YWN3 (R-3) by r2SCAN => formation enthalpy -1.1 eV/atom
Cu2SiTe3 (Pnnm), temperature: 300 by Boltzmann equation in r2SCAN => r2SCAN BTE lattice thermal conductivity at room temperature, averaged over x, y and z 1.64 W/(m K), minimum over directions of the lattice thermal conductivity κl at room temperature from r2SCAN Boltzmann transport 1.37 W/(m K), r2SCAN Boltzmann-transport lattice thermal conductivity anisotropy (highest/lowest direction) at room temperature 1.51, average phonon broadening relative to mode frequency at room temperature from the BTE with the r2SCAN functional 3.59 %, relative coherence contribution to the lattice thermal conductivity at room temperature (BTE, r2SCAN) 9.03 %
(111)-oriented LiNbGa2 surface (P4/mmm) by r2SCAN => specific surface energy 1.5 J/m^2
WH2 (P6_3mc) by r2SCAN => mean atomic volume 7 Å3/atom
Na4Li(CN2)2(N3) (I4/mmm) by r2SCAN => modulus of rigidity (G) 23 GPa, E 60 GPa
Hf5Si3 (P6_3/mcm) by r2SCAN => formation enthalpy -0.8 eV/atom; vs measured: formation enthalpy -133.5 kcal/mol (298 K)
SnGeSi4 (P2/m) by HSE06 => phonon MFP at 50% of cumulative κL at room temperature from the HSE06 Boltzmann transport equation 86.7 nm, average isotopically pure lattice thermal conductivity at room temperature (BTE, HSE06) 17.96 W/(m K), 4-phonon scattering normalised by total scattering for heat-transporting modes at room temperature (phonon Boltzmann equation, HSE06 hybrid DFT) 9.6 %
Hf2N2Cl (P-3m1) by r2SCAN => mean atomic volume 16 Å3/atom
Cs2MnZrTa2O6F6 (C2/m) by r2SCAN+U+rVV10 => modulus of rigidity (G) 44 GPa, E 110 GPa
Y2RhTa3O6F12 (P-3) by the Bethe-Salpeter equation (on r2SCAN's bands) => BSE binding energy of the lowest singlet exciton 4.424 eV, energy of the lowest singlet exciton relative to the lowest triplet 607.1 meV, energy difference ΔE between the first non-dark singlet state and the lowest singlet state 3924 meV
(010)-oriented ordered Mg0.5Hg0.125Cd0.25Zn0.125Sb2 surface (P1) by r2SCAN+rVV10 => specific surface energy 0.6 J/m^2
Be6GeO8 (P-42m), temperature: 300 by r2SCAN => r2SCAN Boltzmann-transport lattice thermal conductivity κl along the best-conducting direction at room temperature 77.19 W/(m K), isotropic average of the lattice thermal conductivity tensor at room temperature without isotopic disorder (phonon Boltzmann equation, r2SCAN meta-GGA) 74.50 W/(m K), relative weight of four-phonon processes in the scattering of heat-conducting phonons at room temperature (r2SCAN Boltzmann transport) 1.9 %, Λ50 at room temperature (phonon BTE, r2SCAN) 128.4 nm, lattice contribution to the thermal conductivity along a at room temperature (Boltzmann transport, r2SCAN functional) 77.19 W/(m K), κph(300 K) parallel to b from the Peierls–Boltzmann equation at the r²SCAN level 77.19 W/(m K)
WFe2Zn (Fm-3m) by r2SCAN => formation enthalpy 0.1 eV/atom
Cr3Te2Se2 (P-3m1) by r2SCAN+rVV10 => mean atomic volume 22 Å3/atom
(010)-oriented Cs4BiSb3 surface (P2_1) by r2SCAN (remark: may be polar) => specific surface energy 0.2 J/m^2
LiSc3Au4 (Im-3m) by PBEsol => modulus of rigidity (G) 33 GPa, E 89 GPa